Simulation summary

Within r2SCAN+rVV10, a Zn atom (in CH3Zn; bonded to C, and to 2 O of the surface) of the adsorbed product of the step O-H* + ZnMe2 → O-ZnMe* + CH4 on hydroxylated w-ZnO(0001) with a bridging OH coverage of 5.6 nm⁻² (adsorption density 0.92 nm⁻²) (remark: the slab has an unscreened polarization field; the product may have lower forms) is found to have a d(Zn–C) of 1.94 Å, a d_min(Zn_ads–O_surf) of 1.85 Å, a maximum Zn–O bond distance to the substrate of 2.04 Å and a height z (z = 0 at the top heavy atom of the adsorbate-free surface) of 1.5 Å.